Computed values

According to PBE, Al3Cu3Ir2 (P-6m2, #187) has a density of states within about 0.2 eV of the Fermi energy of 0.420 states/eV per atom. According to PBE+U, Mg2Ag3VO6 (Fddd) has a maximum atom-resolved spin moment of 0.000 μB. According to r2SCAN, AlB3As4 (Imm2) has a calculated minimum direct energy gap of 0.986 eV. According to PBE, Al2Cu3Co3 (R-3m, #166) has a total magnetic moment per atom of 0.37 μB per atom. At the GLLB-SC level, ZnN4H8Br2 (C2/m, #12) (+2% biaxial strain parallel to (001)) shows an electron band mass of 0.70 m0. At the PBEsol level, VHfB2 (Pmn21, #31) shows a density of states within about 0.2 eV of the Fermi energy of 0.414 states/eV per atom. At the PBE level, a two-dimensional (2D) nanosheet of SnSb2Te4 (biaxially strained in plane by +1.5%) shows an ionisation energy of 5.02 eV. According to LDA, Cs2Pb2ClBr5 (Fmm2) (-1.6% biaxial strain in the (010) plane) has an atomic volume of 35.1 Å³/atom.